Computed values

Formula; Case; Method; Remark; Result
bare molybdenum(110); "reaction C4H10N* → C4H9* + HN* at a full inhibitor layer of butylamine (bound by BuNH2 → C4H10N* + ½ H2; 5.9 per nm²), surface cell area 1.54 nm²"; optB88-vdW//r²SCAN+rVV10; "r2SCAN+rVV10 missed its lab check on layers' densities and losses; the products may lie far above their lowest places"; reaction energy (to the adsorbed products) -0.05 eV
the reaction H2* → 2 H* on Ru(0001) precovered with 2.0 CH2CHCHCH2 per nm²; 1.02 nm² cell; optB88-vdW//rev-vdW-DF2; "not checked against measurements; an adsorbed state may be short-lived"; reaction energy (each species adsorbed separately) -0.67 eV